First-principles data

a shorted capacitor of tetragonal (P4mm) PbTiO3 (001) between Cu(001) electrodes, 17 cation planes thick, ending in PbO, fcc Cu strained to fit the film, abrupt single-domain model by r2SCAN+rVV10 (remark: not checked against measurements) → lower principal misfit strain in the electrode fitted to the film (+ tensile, − compressive) 8.7 %, principal strain ε$_{max}$ of the electrode constrained to the film lattice (negative if compressive) 8.7 %